Computed values

Within Meep, on r2SCAN, Ga1 Li1 [Fd-3m, #227] is found to have a contrast of the reticle's dense line/space pattern of 93.7 % and a best focus (BF) difference between two pitches on the photomask of 18.7 nm.
Within Meep, on r2SCAN, Y2Sc3Rh2 [C2/c] is found to have a contrast of the reticle's dense line/space pattern of 93.8 % and a best focus (BF) difference between two pitches on the photomask of 12.0 nm.